MACE-MPA-0 (machine-learned potential) gives Y2TiFe3Ge4 in C222 a bulk elastic modulus of 78 GPa.

PBEsol gives Zr$_4$HfAlN$_6$ in C2/m a bulk elastic modulus of 160 GPa.

PET-MAD-S 1.6 (machine-learned potential) gives Pb2CdSnS4 in Cmmm a bulk elastic modulus of 59 GPa.

HSE06 predicts that LiTiRhPb in F$\bar{4}$3m has a bulk elastic modulus of 134 GPa.